Calculated properties

Calculations on TiCl4 adsorbed on fluorinated wurtzite ZnO(0001), with 5.6 bridging F per nm² (coverage 0.92 per nm², intact) with r2SCAN+rVV10 (remark: partly dissociated, with a bond stretched by over 18%; the slab has an unscreened polarization field; a bond of the surface opens) yield a shortest bond from adsorbate Cl to surface Zn of 2.43 Å, a shortest bond from adsorbate Ti to surface O of 1.73 Å and a largest Ti-Cl bond length change, adsorbed minus free molecule of 0.429 Å.